Calculated properties

phonons alone in r2SCAN, at 300 K predicts that orthorhombic Ag2 Au1 K2 (Immm, no. 71) has an electron mean free path λ at 300 K (r2SCAN) of 17.6 nm.